First-principles data

| Compound | Symmetry | Method | Remark | Result | lab value |
|---|---|---|---|---|---|
| monoclinic PtErF7 | P21/c | r2SCAN | 4f levels left out | theoretical derivative of the smallest direct gap with respect to ln V -2.33 eV; bulk modulus −V(∂P/∂V) 59.3 GPa | - |
| orthorhombic Al2Fe | Fddd | r2SCAN | - | theoretical derivative of the smallest direct gap with respect to ln V -2.74 eV; normalized volume derivative of the magnetic moment, (V/M)(dM/dV) 2.68; bulk modulus −V(∂P/∂V) 119 GPa | - |
| tetragonal La5Li5Si4N12 | P-4b2 | r2SCAN | - | theoretical derivative of the smallest direct gap with respect to ln V 0.01 eV; bulk modulus −V(∂P/∂V) 138 GPa | - |
| ZnTe | P42/mnm | r2SCAN+rVV10 | - | theoretical derivative of the smallest direct gap with respect to ln V -4.79 eV; bulk modulus −V(∂P/∂V) 46.9 GPa | ZnTe (cubic ZnS type, F-43m): bulk modulus = 51 GPa (mean cation polyhedral modulus, equals crystal's by symmetry) |
| trigonal Hf2BiBa3O9 | P-3m1 | r2SCAN | - | theoretical derivative of the smallest direct gap with respect to ln V -10.9 eV; normalized volume derivative of the magnetic moment, (V/M)(dM/dV) 0.10; bulk modulus −V(∂P/∂V) 149 GPa | - |
| orthorhombic Ag3N5O6 | Cmc21 | r2SCAN | - | theoretical derivative of the smallest direct gap with respect to ln V 2.03 eV; bulk modulus −V(∂P/∂V) 31.5 GPa | - |
| orthorhombic MgCa3Te4 | Cmmm | r2SCAN+rVV10 | - | theoretical derivative of the smallest direct gap with respect to ln V 2.86 eV; bulk modulus −V(∂P/∂V) 43.8 GPa | - |
| trigonal ordered W0.5Mo0.5S2 | P-3m1 | r2SCAN+rVV10 | - | theoretical derivative of the smallest direct gap with respect to ln V -0.99 eV; bulk modulus −V(∂P/∂V) 40.8 GPa | - |
| Bi2SeS2 | Immm | r2SCAN+rVV10 | - | theoretical derivative of the smallest direct gap with respect to ln V 3.73 eV; bulk modulus −V(∂P/∂V) 35.8 GPa | - |
| C22H28Cd2Cl2N4O6 | P-1 | r2SCAN+rVV10 | - | theoretical derivative of the smallest direct gap with respect to ln V 1.27 eV; bulk modulus −V(∂P/∂V) 11.9 GPa | - |
| tetragonal CdCaCs2P2 | P-4m2 | r2SCAN+rVV10 | - | theoretical derivative of the smallest direct gap with respect to ln V -2.22 eV; bulk modulus −V(∂P/∂V) 27.6 GPa | - |
| rhombohedral InYK2Cl6 | R3 | r2SCAN+rVV10 | - | theoretical derivative of the smallest direct gap with respect to ln V 5.50 eV; bulk modulus −V(∂P/∂V) 14.0 GPa | - |
| hexagonal NbSr3N3 | P63/m | r2SCAN | - | theoretical derivative of the smallest direct gap with respect to ln V -2.14 eV; bulk modulus −V(∂P/∂V) 61.2 GPa | - |
| K2Zn(SO4)2·6H2O Tutton salt | - | r2SCAN | - | theoretical derivative of the smallest direct gap with respect to ln V -4.00 eV; bulk modulus −V(∂P/∂V) 28.1 GPa | - |
| orthorhombic LiSi2N3 | Cmc21 | r2SCAN | - | theoretical derivative of the smallest direct gap with respect to ln V -2.84 eV; bulk modulus −V(∂P/∂V) 169 GPa | - |
| triclinic C3H4ON2S | P-1 | r2SCAN+rVV10 | - | theoretical derivative of the smallest direct gap with respect to ln V 2.21 eV; bulk modulus −V(∂P/∂V) 12.3 GPa | - |